Computed values

At the r2SCAN level, VWIr6 (space group #123) shows an electronic density of states at the Fermi level N(E_F) of 0.50 per eV per atom.
At the r²SCAN+U level, FrU(PO4)2 (space group #164) shows a formation enthalpy of -2.8 eV atom⁻¹.